First-principles data

interstitial fluorine in amorphous indium gallium zinc oxide (In:Ga:Zn = 1:4:1), at a site where it rests at charge -1 as a fluoride ion, with F bonded to Ga at 1.96 Å, Zn at 2.11 Å, Fermi level at the conduction band minimum, against ½F2 / r²SCAN (remark: a learned potential made the glass; not checked against measurements; one site in one model) / E_form, charge state -1: -3.03 eV
CH3NC(CH3)NCH on Rh(111) / optB88-vdW//rev-vdW-DF2 (remark: the same calculation in rev-vdW-DF2 missed its lab check; some starts fell apart, so it may be short-lived) / ΔE_form with CH4, NH3 and H2 gases as the energy reference: 3.56 eV